At the r2SCAN+rVV10 level, AuSnAsTe3 in P2_1/m shows an effective mass of electrons of 0.20 m_0.

At the r2SCAN+rVV10 level, Tl3Pm2YSe6 (thallium promethium yttrium selenide) in C2/m shows an effective mass of electrons of 0.76 m_0.

At the r2SCAN+U level, GdVO3 (gadolinium vanadium oxide) in Pc shows an effective mass of electrons of 1.40 m_0.

At the r²SCAN level, NaCrP2S7 in C2 shows an effective mass of electrons of 4.40 m_0.